Simulation summary

When Heusler Ru2HfSn (Fm-3m) is calculated with PBE, the formation energy from the elements is -0.59 eV per atom. We ran r2SCAN on LaRhGe (P2_13) and found that its density ρ is 7.66 g/cm³, its E_compound − E_competing phases is 24 meV atom⁻¹, its cohesive energy of the solid is 5.38 eV per atom and its N(E_F) is 0.29 per eV per atom.